Calculated properties

Q: What does r2SCAN give for Sc6PtGa2 (Immm)?
A: The plasma frequency is 1.87 eV, the rms Fermi velocity ⟨v_F²⟩^(1/2) is 2.12 ×10⁵ m/s, the electrical resistivity times electron MFP is 34.1 ×10⁻¹⁶ Ω m², the lowest free-carrier plasma energy is 0.98 eV, the maximum plasma frequency is 2.37 eV and the resistivity scaling figure of merit ρλ for the best axis is 25.8 ×10⁻¹⁶ Ω m².

Q: What does r2SCAN give for Dy3Pt2Ga9 (Immm)?
A: The real part of the dielectric constant at a wavelength of 633 nm is 3.8 and the imaginary part of the dielectric function at 633 nm is 24.

Q: What does r2SCAN give for PtAu2Sn2Bi2 (C2/m)?
A: The mean Bader charge on platinum atoms is -1.05 e, the mean Bader charge on gold atoms is -0.63 e, the mean Bader charge on tin atoms is 0.77 e and the mean Bader charge on bismuth atoms is 0.39 e.

Task: estimate the r2SCAN+U result for manganese antimonate (P321).
Answer: formation energy per atom -1.79 eV per atom

Q: What does r2SCAN+U give for V3O5F3 (Cc)?
A: The effective mass of electrons is 3.90 mₑ.

Q: What does r2SCAN give for Mo3NiPtN (P213)?
A: The n(Mo 4d) per atom summed over filled states is 5.0, the barycentre of the filled part of the Mo 4d band referenced to the Fermi energy is -3.13 eV, the n(Ni 3d) per atom summed over filled states is 8.8, the barycentre of the filled part of the Ni 3d band referenced to the Fermi energy is -1.93 eV, the n(Pt 5d) per atom summed over filled states is 8.8 and the barycentre of the filled part of the Pt 5d band referenced to the Fermi energy is -4.27 eV.

Q: What does r2SCAN give for Y2CP (P1)?
A: The maximum ρλ over the transport axes is 297 ×10⁻¹⁶ Ω m².

Q: What does r2SCAN give for 119Sn Mössbauer spectroscopy of CaCo4Sn12 (Im-3)?
A: The Sn IS vs. CaSnO3 or SnO2 is 2.27 mm/s, the electric quadrupole splitting at the tin nucleus is 1.83 mm/s and the electric field gradient (EFG) Vzz at tin nuclei is -21.7 ×10²¹ V/m².